Relaxed structures from a DFT study of the etch step (*Cl)2(*O)2(*OH)Zn → the surface without it + ZnCl2(g) (ZnCl2 leaving; once the site has reacted with 2 HCl) on bare wurtzite ZnO(10-10)

They can include metastable forms, forms that only their symmetry keeps from distorting, and reference structures, such as a clean host or a free molecule. Many lattices were held, and may come from another functional. Learned potentials proposed many of the starting structures, and made any amorphous part.

A slab (2 Cl, 2 H, 64 O and 64 Zn atoms), relaxed in r2SCAN+rVV10 with the first 64 atoms held:
132
Lattice="12.9027 0 0 0 10.3924 0 0 0 25" pbc="T T F"
O 1.611 1.972 6
O 4.837 1.972 6
O 8.062 1.972 6
O 11.288 1.972 6
O 1.611 7.168 6
O 4.837 7.168 6
O 8.062 7.168 6
O 11.288 7.168 6
Zn 1.607 0.163 6.344
Zn 4.833 0.163 6.344
Zn 8.059 0.163 6.344
Zn 11.284 0.163 6.344
Zn 1.607 5.359 6.344
Zn 4.833 5.359 6.344
Zn 8.059 5.359 6.344
Zn 11.284 5.359 6.344
Zn 3.224 2.578 6.815
Zn 6.45 2.578 6.815
Zn 9.675 2.578 6.815
Zn 12.901 2.578 6.815
Zn 3.224 7.774 6.815
Zn 6.45 7.774 6.815
Zn 9.675 7.774 6.815
Zn 12.901 7.774 6.815
O 3.22 4.541 6.964
O 6.446 4.541 6.964
O 9.671 4.541 6.964
O 12.897 4.541 6.964
O 3.22 9.737 6.964
O 6.446 9.737 6.964
O 9.671 9.737 6.964
O 12.897 9.737 6.964
O 0.003 1.941 8.765
O 3.228 1.941 8.765
O 6.454 1.941 8.765
O 9.68 1.941 8.765
O 0.003 7.137 8.765
O 3.228 7.137 8.765
O 6.454 7.137 8.765
O 9.68 7.137 8.765
Zn -0.001 5.179 8.878
Zn 3.225 5.179 8.878
Zn 6.45 5.179 8.878
Zn 9.676 5.179 8.878
Zn -0.001 10.376 8.878
Zn 3.225 10.376 8.878
Zn 6.45 10.376 8.878
Zn 9.676 10.376 8.878
Zn 1.616 2.556 9.675
Zn 4.841 2.556 9.675
Zn 8.067 2.556 9.675
Zn 11.293 2.556 9.675
Zn 1.616 7.752 9.675
Zn 4.841 7.752 9.675
Zn 8.067 7.752 9.675
Zn 11.293 7.752 9.675
O 1.612 4.53 9.758
O 4.838 4.53 9.758
O 8.064 4.53 9.758
O 11.289 4.53 9.758
O 1.612 9.726 9.758
O 4.838 9.726 9.758
O 8.064 9.726 9.758
O 11.289 9.726 9.758
O 11.296 1.929 11.527
O 8.063 1.94 11.559
O 1.608 1.956 11.574
O 4.851 1.972 11.615
Zn 4.858 5.133 11.643
Zn 8.042 5.134 11.644
Zn 1.622 5.161 11.619
Zn 11.292 5.166 11.609
O 1.619 7.134 11.572
O 4.84 7.118 11.564
O 8.058 7.114 11.562
O 11.302 7.133 11.564
Zn 1.614 10.374 11.636
Zn 4.861 10.385 11.641
Zn 8.068 10.36 11.647
Zn 11.273 10.357 11.642
Zn 0.003 7.789 12.443
Zn 3.241 7.801 12.436
Zn 9.671 7.761 12.442
Zn 12.87 2.549 12.492
Zn 3.204 2.566 12.515
Zn 9.697 2.561 12.472
O 0.002 4.542 12.543
O 9.698 4.544 12.519
Zn 6.453 7.779 12.455
O 0.001 9.736 12.541
O 9.674 9.709 12.549
O 3.235 9.759 12.546
Zn 6.504 2.554 12.561
O 3.213 4.543 12.559
O 6.446 4.524 12.582
O 6.454 9.742 12.57
O 9.739 1.974 14.295
O 12.818 2.015 14.354
Zn 9.591 5.084 14.405
Zn 12.87 5.135 14.374
Zn 3.328 5.184 14.42
O 3.211 7.142 14.368
O 6.441 7.093 14.358
O 9.722 7.06 14.354
O 12.894 7.095 14.389
Zn 3.247 0.014 14.485
Zn 9.646 0.038 14.489
Zn 12.881 0.048 14.46
O 3.173 2.005 14.456
O 6.55 1.969 14.494
Zn 6.463 5.107 14.547
Zn 6.489 10.387 14.538
Zn 1.595 8.011 14.93
Zn 11.273 8.006 14.941
Zn 4.878 2.703 15.042
Zn 8.087 7.881 14.958
Zn 4.858 7.968 14.965
O 8.072 4.539 15.345
O 1.625 4.554 15.299
O 8.087 9.687 15.299
O 1.603 9.816 15.266
O 4.843 9.779 15.308
O 11.286 9.8 15.292
Zn 1.53 2.442 15.381
Zn 8.225 2.64 15.404
O 4.82 4.537 15.369
O 11.293 4.478 15.365
Zn 11.269 2.359 15.555
H 1.589 4.731 16.25
H 11.244 4.754 16.291
Cl 9.64 2.19 17.235
Cl 0.419 2.448 17.322

A slab (2 Cl, 2 H, 64 O and 64 Zn atoms), relaxed in r2SCAN+rVV10 with the first 64 atoms held:
132
Lattice="12.9027 0 0 0 10.3924 0 0 0 25" pbc="T T F"
O 1.611 1.972 6
O 4.837 1.972 6
O 8.062 1.972 6
O 11.288 1.972 6
O 1.611 7.168 6
O 4.837 7.168 6
O 8.062 7.168 6
O 11.288 7.168 6
Zn 1.607 0.163 6.344
Zn 4.833 0.163 6.344
Zn 8.059 0.163 6.344
Zn 11.284 0.163 6.344
Zn 1.607 5.359 6.344
Zn 4.833 5.359 6.344
Zn 8.059 5.359 6.344
Zn 11.284 5.359 6.344
Zn 3.224 2.578 6.815
Zn 6.45 2.578 6.815
Zn 9.675 2.578 6.815
Zn 12.901 2.578 6.815
Zn 3.224 7.774 6.815
Zn 6.45 7.774 6.815
Zn 9.675 7.774 6.815
Zn 12.901 7.774 6.815
O 3.22 4.541 6.964
O 6.446 4.541 6.964
O 9.671 4.541 6.964
O 12.897 4.541 6.964
O 3.22 9.737 6.964
O 6.446 9.737 6.964
O 9.671 9.737 6.964
O 12.897 9.737 6.964
O 0.003 1.941 8.765
O 3.228 1.941 8.765
O 6.454 1.941 8.765
O 9.68 1.941 8.765
O 0.003 7.137 8.765
O 3.228 7.137 8.765
O 6.454 7.137 8.765
O 9.68 7.137 8.765
Zn -0.001 5.179 8.878
Zn 3.225 5.179 8.878
Zn 6.45 5.179 8.878
Zn 9.676 5.179 8.878
Zn -0.001 10.376 8.878
Zn 3.225 10.376 8.878
Zn 6.45 10.376 8.878
Zn 9.676 10.376 8.878
Zn 1.616 2.556 9.675
Zn 4.841 2.556 9.675
Zn 8.067 2.556 9.675
Zn 11.293 2.556 9.675
Zn 1.616 7.752 9.675
Zn 4.841 7.752 9.675
Zn 8.067 7.752 9.675
Zn 11.293 7.752 9.675
O 1.612 4.53 9.758
O 4.838 4.53 9.758
O 8.064 4.53 9.758
O 11.289 4.53 9.758
O 1.612 9.726 9.758
O 4.838 9.726 9.758
O 8.064 9.726 9.758
O 11.289 9.726 9.758
O 1.616 1.934 11.523
O 4.838 1.937 11.566
O 11.297 1.938 11.566
O 8.068 1.955 11.617
Zn 4.872 5.141 11.637
Zn 11.264 5.14 11.638
Zn 1.619 5.185 11.602
O 4.857 7.125 11.562
O 8.068 7.11 11.555
O 11.28 7.124 11.562
O 1.616 7.157 11.569
Zn 1.619 10.374 11.63
Zn 4.849 10.362 11.64
Zn 11.289 10.363 11.639
Zn 8.07 5.119 11.659
Zn 8.069 10.374 11.656
Zn 3.252 7.769 12.426
Zn 12.882 7.771 12.426
Zn 0.026 2.589 12.461
Zn 3.205 2.591 12.458
O 0.021 4.567 12.515
O 3.214 4.568 12.516
Zn 6.474 7.775 12.452
Zn 9.662 7.775 12.451
Zn 6.42 2.548 12.554
Zn 9.715 2.548 12.555
O 6.454 4.516 12.565
O 9.684 4.515 12.566
O 0.021 9.725 12.575
O 3.214 9.723 12.575
O 6.45 9.739 12.579
O 9.688 9.739 12.578
O 0.093 2.006 14.298
O 3.146 2.007 14.295
O 6.469 7.081 14.349
O 9.67 7.08 14.348
Zn 3.369 0.112 14.412
Zn 12.769 0.112 14.414
Zn 3.313 5.092 14.4
Zn 12.826 5.094 14.397
O 0.016 7.096 14.358
O 3.22 7.094 14.358
O 6.366 1.953 14.487
O 9.776 1.955 14.489
Zn 6.454 5.088 14.53
Zn 9.684 5.086 14.53
Zn 9.699 10.379 14.549
Zn 6.443 10.377 14.55
Zn 1.619 7.899 14.885
Zn 8.07 2.671 15.033
Zn 4.869 7.888 14.965
Zn 8.071 7.924 14.972
Zn 11.268 7.886 14.967
O 4.83 4.549 15.337
O 8.069 4.503 15.338
O 11.309 4.554 15.338
O 4.81 9.694 15.32
O 8.071 9.737 15.32
O 11.33 9.692 15.321
O 1.619 9.773 15.333
Zn 4.718 2.65 15.404
Zn 11.425 2.655 15.407
O 1.617 4.509 15.351
Zn 1.621 2.434 15.545
H 1.616 4.805 16.272
H 1.619 10.002 16.275
Cl 3.382 2.051 17.209
Cl 12.755 2.055 17.212

A slab (2 Cl, 2 H, 64 O and 64 Zn atoms), relaxed in r2SCAN+rVV10 with the first 64 atoms held:
132
Lattice="12.9027 0 0 0 10.3924 0 0 0 25" pbc="T T F"
O 1.611 1.972 6
O 4.837 1.972 6
O 8.062 1.972 6
O 11.288 1.972 6
O 1.611 7.168 6
O 4.837 7.168 6
O 8.062 7.168 6
O 11.288 7.168 6
Zn 1.607 0.163 6.344
Zn 4.833 0.163 6.344
Zn 8.059 0.163 6.344
Zn 11.284 0.163 6.344
Zn 1.607 5.359 6.344
Zn 4.833 5.359 6.344
Zn 8.059 5.359 6.344
Zn 11.284 5.359 6.344
Zn 3.224 2.578 6.815
Zn 6.45 2.578 6.815
Zn 9.675 2.578 6.815
Zn 12.901 2.578 6.815
Zn 3.224 7.774 6.815
Zn 6.45 7.774 6.815
Zn 9.675 7.774 6.815
Zn 12.901 7.774 6.815
O 3.22 4.541 6.964
O 6.446 4.541 6.964
O 9.671 4.541 6.964
O 12.897 4.541 6.964
O 3.22 9.737 6.964
O 6.446 9.737 6.964
O 9.671 9.737 6.964
O 12.897 9.737 6.964
O 0.003 1.941 8.765
O 3.228 1.941 8.765
O 6.454 1.941 8.765
O 9.68 1.941 8.765
O 0.003 7.137 8.765
O 3.228 7.137 8.765
O 6.454 7.137 8.765
O 9.68 7.137 8.765
Zn -0.001 5.179 8.878
Zn 3.225 5.179 8.878
Zn 6.45 5.179 8.878
Zn 9.676 5.179 8.878
Zn -0.001 10.376 8.878
Zn 3.225 10.376 8.878
Zn 6.45 10.376 8.878
Zn 9.676 10.376 8.878
Zn 1.616 2.556 9.675
Zn 4.841 2.556 9.675
Zn 8.067 2.556 9.675
Zn 11.293 2.556 9.675
Zn 1.616 7.752 9.675
Zn 4.841 7.752 9.675
Zn 8.067 7.752 9.675
Zn 11.293 7.752 9.675
O 1.612 4.53 9.758
O 4.838 4.53 9.758
O 8.064 4.53 9.758
O 11.289 4.53 9.758
O 1.612 9.726 9.758
O 4.838 9.726 9.758
O 8.064 9.726 9.758
O 11.289 9.726 9.758
O 1.61 1.932 11.528
O 4.846 1.941 11.56
O 8.058 1.972 11.616
O 11.299 1.956 11.574
Zn 4.864 5.134 11.644
Zn 8.049 5.134 11.643
Zn 1.617 5.164 11.61
Zn 11.284 5.163 11.618
O 1.609 7.132 11.563
O 4.851 7.115 11.563
O 8.07 7.118 11.564
O 11.291 7.137 11.573
Zn 1.633 10.36 11.642
Zn 4.839 10.362 11.646
Zn 8.045 10.386 11.641
Zn 11.294 10.374 11.636
Zn 0.007 7.788 12.444
Zn 3.238 7.764 12.441
Zn 9.668 7.805 12.436
Zn 0.035 2.553 12.493
Zn 3.21 2.559 12.473
Zn 9.704 2.565 12.518
O 0.001 4.545 12.543
O 3.21 4.543 12.521
Zn 6.457 7.78 12.455
O 0.003 9.736 12.542
O 3.232 9.712 12.549
O 9.672 9.762 12.547
Zn 6.407 2.556 12.562
O 6.46 4.526 12.583
O 9.694 4.543 12.559
O 6.453 9.742 12.57
O 3.17 1.978 14.298
O 0.088 2.02 14.355
Zn 0.037 5.139 14.374
Zn 3.316 5.086 14.406
Zn 9.576 5.187 14.418
O 0.016 7.098 14.389
O 3.186 7.062 14.353
O 6.468 7.094 14.358
O 9.697 7.144 14.366
Zn 3.261 0.041 14.49
Zn 9.661 0.019 14.486
Zn 0.024 0.053 14.458
O 6.361 1.971 14.496
O 9.736 2.01 14.461
Zn 6.446 5.108 14.547
Zn 6.417 10.389 14.537
Zn 1.637 8.011 14.94
Zn 11.314 8.015 14.926
Zn 8.032 2.706 15.049
Zn 4.823 7.88 14.958
Zn 8.052 7.97 14.966
O 4.836 4.544 15.347
O 11.282 4.564 15.302
O 4.82 9.687 15.297
O 1.62 9.806 15.291
O 8.064 9.781 15.305
O 11.305 9.819 15.266
Zn 11.379 2.455 15.385
Zn 4.687 2.644 15.406
O 1.615 4.481 15.365
O 8.088 4.54 15.374
Zn 1.639 2.361 15.558
H 1.663 4.759 16.29
H 11.314 4.75 16.251
Cl 3.273 2.191 17.236
Cl 12.499 2.457 17.322

A slab (2 Cl, 2 H, 64 O and 64 Zn atoms), relaxed in r2SCAN+rVV10 with the first 64 atoms held:
132
Lattice="12.9027 0 0 0 10.3924 0 0 0 25" pbc="T T F"
O 1.611 1.972 6
O 4.837 1.972 6
O 8.062 1.972 6
O 11.288 1.972 6
O 1.611 7.168 6
O 4.837 7.168 6
O 8.062 7.168 6
O 11.288 7.168 6
Zn 1.607 0.163 6.344
Zn 4.833 0.163 6.344
Zn 8.059 0.163 6.344
Zn 11.284 0.163 6.344
Zn 1.607 5.359 6.344
Zn 4.833 5.359 6.344
Zn 8.059 5.359 6.344
Zn 11.284 5.359 6.344
Zn 3.224 2.578 6.815
Zn 6.45 2.578 6.815
Zn 9.675 2.578 6.815
Zn 12.901 2.578 6.815
Zn 3.224 7.774 6.815
Zn 6.45 7.774 6.815
Zn 9.675 7.774 6.815
Zn 12.901 7.774 6.815
O 3.22 4.541 6.964
O 6.446 4.541 6.964
O 9.671 4.541 6.964
O 12.897 4.541 6.964
O 3.22 9.737 6.964
O 6.446 9.737 6.964
O 9.671 9.737 6.964
O 12.897 9.737 6.964
O 0.003 1.941 8.765
O 3.228 1.941 8.765
O 6.454 1.941 8.765
O 9.68 1.941 8.765
O 0.003 7.137 8.765
O 3.228 7.137 8.765
O 6.454 7.137 8.765
O 9.68 7.137 8.765
Zn -0.001 5.179 8.878
Zn 3.225 5.179 8.878
Zn 6.45 5.179 8.878
Zn 9.676 5.179 8.878
Zn -0.001 10.376 8.878
Zn 3.225 10.376 8.878
Zn 6.45 10.376 8.878
Zn 9.676 10.376 8.878
Zn 1.616 2.556 9.675
Zn 4.841 2.556 9.675
Zn 8.067 2.556 9.675
Zn 11.293 2.556 9.675
Zn 1.616 7.752 9.675
Zn 4.841 7.752 9.675
Zn 8.067 7.752 9.675
Zn 11.293 7.752 9.675
O 1.612 4.53 9.758
O 4.838 4.53 9.758
O 8.064 4.53 9.758
O 11.289 4.53 9.758
O 1.612 9.726 9.758
O 4.838 9.726 9.758
O 8.064 9.726 9.758
O 11.289 9.726 9.758
O 1.62 1.955 11.539
O 4.824 1.948 11.577
O 8.06 1.972 11.62
O 11.303 1.962 11.58
Zn 1.625 5.141 11.625
Zn 4.866 5.128 11.649
Zn 8.05 5.135 11.643
Zn 11.264 5.172 11.608
O 1.613 7.117 11.558
O 4.854 7.115 11.566
O 8.071 7.12 11.564
O 11.283 7.146 11.576
Zn 1.639 10.39 11.62
Zn 4.851 10.371 11.634
Zn 8.045 10.387 11.642
Zn 11.276 10.384 11.62
Zn 3.234 7.734 12.447
Zn 0.015 7.771 12.431
Zn 9.664 7.806 12.442
Zn 0.039 2.59 12.503
Zn 3.201 2.582 12.541
Zn 9.706 2.567 12.53
O 3.229 4.561 12.536
O 12.874 4.577 12.527
Zn 6.458 7.78 12.456
O 0.007 9.722 12.483
O 3.229 9.694 12.512
Zn 6.401 2.551 12.566
O 6.469 4.519 12.578
O 9.689 4.543 12.568
O 6.453 9.744 12.573
O 9.672 9.765 12.557
Zn 12.855 0.049 14.324
O 0.145 2.001 14.344
Zn 3.362 0.023 14.378
O 3.122 1.952 14.362
Zn 0.034 5.243 14.362
Zn 9.588 5.157 14.435
O 3.146 7.128 14.391
O 6.488 7.074 14.353
O 9.696 7.122 14.374
O 0.038 7.197 14.412
Zn 6.423 0.003 14.544
Zn 9.658 0.042 14.494
O 6.352 1.974 14.502
O 9.764 2.028 14.481
Zn 3.267 5.13 14.471
Zn 6.457 5.082 14.543
H 1.532 3.563 14.768
Zn 11.28 8.021 14.934
Zn 4.845 7.83 14.966
Zn 8.055 7.966 14.968
Zn 1.64 8.133 15
Zn 8.032 2.689 15.057
O 1.58 4.452 15.16
O 11.311 4.546 15.334
O 4.832 4.556 15.329
O 4.834 9.645 15.285
O 8.071 9.777 15.309
O 11.309 9.826 15.258
O 1.619 9.975 15.28
Zn 11.459 2.464 15.368
Zn 4.64 2.665 15.427
O 8.094 4.525 15.388
Zn 1.646 1.607 15.859
H 11.352 4.792 16.267
Cl 3.461 1.927 17.307
Cl 12.626 2.071 17.288

A slab (2 Cl, 2 H, 64 O and 64 Zn atoms), relaxed in r2SCAN+rVV10 with the first 64 atoms held:
132
Lattice="12.9027 0 0 0 10.3924 0 0 0 25" pbc="T T F"
O 1.611 1.972 6
O 4.837 1.972 6
O 8.062 1.972 6
O 11.288 1.972 6
O 1.611 7.168 6
O 4.837 7.168 6
O 8.062 7.168 6
O 11.288 7.168 6
Zn 1.607 0.163 6.344
Zn 4.833 0.163 6.344
Zn 8.059 0.163 6.344
Zn 11.284 0.163 6.344
Zn 1.607 5.359 6.344
Zn 4.833 5.359 6.344
Zn 8.059 5.359 6.344
Zn 11.284 5.359 6.344
Zn 3.224 2.578 6.815
Zn 6.45 2.578 6.815
Zn 9.675 2.578 6.815
Zn 12.901 2.578 6.815
Zn 3.224 7.774 6.815
Zn 6.45 7.774 6.815
Zn 9.675 7.774 6.815
Zn 12.901 7.774 6.815
O 3.22 4.541 6.964
O 6.446 4.541 6.964
O 9.671 4.541 6.964
O 12.897 4.541 6.964
O 3.22 9.737 6.964
O 6.446 9.737 6.964
O 9.671 9.737 6.964
O 12.897 9.737 6.964
O 0.003 1.941 8.765
O 3.228 1.941 8.765
O 6.454 1.941 8.765
O 9.68 1.941 8.765
O 0.003 7.137 8.765
O 3.228 7.137 8.765
O 6.454 7.137 8.765
O 9.68 7.137 8.765
Zn -0.001 5.179 8.878
Zn 3.225 5.179 8.878
Zn 6.45 5.179 8.878
Zn 9.676 5.179 8.878
Zn -0.001 10.376 8.878
Zn 3.225 10.376 8.878
Zn 6.45 10.376 8.878
Zn 9.676 10.376 8.878
Zn 1.616 2.556 9.675
Zn 4.841 2.556 9.675
Zn 8.067 2.556 9.675
Zn 11.293 2.556 9.675
Zn 1.616 7.752 9.675
Zn 4.841 7.752 9.675
Zn 8.067 7.752 9.675
Zn 11.293 7.752 9.675
O 1.612 4.53 9.758
O 4.838 4.53 9.758
O 8.064 4.53 9.758
O 11.289 4.53 9.758
O 1.612 9.726 9.758
O 4.838 9.726 9.758
O 8.064 9.726 9.758
O 11.289 9.726 9.758
O 1.627 1.944 11.542
O 4.818 1.941 11.57
O 11.287 1.944 11.552
O 8.083 1.957 11.595
Zn 8.066 5.145 11.645
Zn 1.654 5.153 11.624
Zn 11.264 5.176 11.606
O 1.641 7.124 11.551
O 4.835 7.128 11.579
O 8.087 7.131 11.586
O 11.267 7.142 11.559
Zn 1.686 10.377 11.602
Zn 8.039 10.369 11.65
Zn 11.27 10.371 11.613
Zn 4.855 5.138 11.652
Zn 4.8 10.36 11.676
Zn 0.022 2.613 12.449
Zn 0.009 7.725 12.426
Zn 6.455 7.782 12.449
O 0.03 9.684 12.404
Zn 6.43 2.556 12.481
Zn 9.715 2.551 12.528
O 12.89 4.581 12.486
Zn 3.224 7.769 12.49
Zn 9.695 7.803 12.492
Zn 3.186 2.556 12.568
O 3.237 4.547 12.567
O 6.47 4.532 12.581
O 9.698 4.536 12.584
O 6.433 9.743 12.578
O 9.673 9.762 12.569
O 3.197 9.726 12.652
Zn 0.094 0.184 14.105
O 0.014 2.059 14.278
O 0.019 7.044 14.3
O 6.457 1.945 14.412
O 3.218 1.966 14.403
Zn 0.09 5.075 14.364
Zn 9.634 5.181 14.442
O 3.161 7.104 14.423
O 6.463 7.136 14.374
O 9.741 7.145 14.43
Zn 9.692 0.006 14.499
O 9.744 1.99 14.465
Zn 3.25 5.107 14.507
Zn 6.479 5.157 14.535
Zn 6.396 10.366 14.548
Zn 3.148 0.082 14.625
Zn 8.073 2.736 15.026
Zn 4.786 2.752 15.022
Zn 1.557 7.933 15.037
Zn 4.814 7.91 14.985
Zn 8.08 7.96 14.979
O 11.433 9.79 15.122
H 1.64 3.451 15.185
Zn 11.376 7.865 15.167
O 1.615 4.421 15.294
O 4.768 9.72 15.346
O 8.076 9.778 15.305
Zn 11.427 2.46 15.355
O 11.319 4.506 15.394
O 4.868 4.582 15.359
O 8.107 4.565 15.371
O 1.415 9.776 15.432
H 11.372 4.84 16.3
Zn 12.718 10.023 16.641
Cl 12.398 7.849 17.383
Cl 12.007 1.602 17.474

A slab (2 H, 64 O and 63 Zn atoms), relaxed in r2SCAN+rVV10 with the first 64 atoms held:
129
Lattice="12.9027 0 0 0 10.3924 0 0 0 25" pbc="T T F"
O 1.611 1.972 6
O 4.837 1.972 6
O 8.062 1.972 6
O 11.288 1.972 6
O 1.611 7.168 6
O 4.837 7.168 6
O 8.062 7.168 6
O 11.288 7.168 6
Zn 1.607 0.163 6.344
Zn 4.833 0.163 6.344
Zn 8.059 0.163 6.344
Zn 11.284 0.163 6.344
Zn 1.607 5.359 6.344
Zn 4.833 5.359 6.344
Zn 8.059 5.359 6.344
Zn 11.284 5.359 6.344
Zn 3.224 2.578 6.815
Zn 6.45 2.578 6.815
Zn 9.675 2.578 6.815
Zn 12.901 2.578 6.815
Zn 3.224 7.774 6.815
Zn 6.45 7.774 6.815
Zn 9.675 7.774 6.815
Zn 12.901 7.774 6.815
O 3.22 4.541 6.964
O 6.446 4.541 6.964
O 9.671 4.541 6.964
O 12.897 4.541 6.964
O 3.22 9.737 6.964
O 6.446 9.737 6.964
O 9.671 9.737 6.964
O 12.897 9.737 6.964
O 0.003 1.941 8.765
O 3.228 1.941 8.765
O 6.454 1.941 8.765
O 9.68 1.941 8.765
O 0.003 7.137 8.765
O 3.228 7.137 8.765
O 6.454 7.137 8.765
O 9.68 7.137 8.765
Zn -0.001 5.179 8.878
Zn 3.225 5.179 8.878
Zn 6.45 5.179 8.878
Zn 9.676 5.179 8.878
Zn -0.001 10.376 8.878
Zn 3.225 10.376 8.878
Zn 6.45 10.376 8.878
Zn 9.676 10.376 8.878
Zn 1.616 2.556 9.675
Zn 4.841 2.556 9.675
Zn 8.067 2.556 9.675
Zn 11.293 2.556 9.675
Zn 1.616 7.752 9.675
Zn 4.841 7.752 9.675
Zn 8.067 7.752 9.675
Zn 11.293 7.752 9.675
O 1.612 4.53 9.758
O 4.838 4.53 9.758
O 8.064 4.53 9.758
O 11.289 4.53 9.758
O 1.612 9.726 9.758
O 4.838 9.726 9.758
O 8.064 9.726 9.758
O 11.289 9.726 9.758
O 1.629 1.916 11.531
O 4.827 1.936 11.554
O 8.049 1.952 11.569
O 11.305 1.957 11.574
Zn 1.641 5.142 11.63
Zn 8.048 5.152 11.636
Zn 11.292 5.174 11.611
O 1.616 7.117 11.563
O 4.852 7.108 11.56
O 8.077 7.129 11.571
O 11.298 7.145 11.571
Zn 8.043 10.366 11.64
Zn 11.322 10.372 11.648
Zn 4.855 5.127 11.652
Zn 1.639 10.339 11.655
Zn 4.812 10.358 11.66
Zn 9.672 2.576 12.425
Zn 0.021 7.795 12.441
Zn 6.45 7.789 12.442
Zn 9.685 7.817 12.431
Zn 0.071 2.548 12.492
Zn 3.194 2.531 12.538
Zn 6.416 2.557 12.48
O 3.233 4.522 12.548
O 12.891 4.54 12.518
Zn 3.239 7.756 12.451
O 9.678 9.77 12.544
O 6.472 4.53 12.595
O 9.694 4.551 12.565
O 0.015 9.742 12.584
O 3.226 9.702 12.591
O 6.446 9.745 12.568
O 6.437 1.95 14.401
O 3.233 1.952 14.364
O 9.608 2.002 14.372
O 0.078 2.057 14.368
Zn 0.092 5.121 14.37
Zn 9.585 5.244 14.404
O 3.208 7.032 14.354
O 6.468 7.137 14.356
O 12.895 7.074 14.374
O 9.73 7.186 14.376
Zn 9.653 0.009 14.482
Zn 0.12 0.133 14.54
Zn 3.257 5.055 14.489
Zn 6.457 5.177 14.542
Zn 6.409 10.373 14.535
Zn 3.202 0.063 14.586
Zn 11.312 2.542 14.897
Zn 1.634 7.932 14.942
Zn 11.361 8.089 14.909
Zn 4.765 2.745 15.026
Zn 7.995 2.809 15.021
Zn 4.802 7.908 14.961
Zn 8.067 7.986 14.961
H 1.578 3.464 15.196
O 1.602 4.434 15.304
O 11.276 4.513 15.32
O 4.817 9.706 15.336
O 8.062 9.791 15.327
O 11.324 9.889 15.266
O 4.871 4.567 15.386
O 8.105 4.618 15.4
O 1.617 9.702 15.366
H 11.292 4.72 16.263
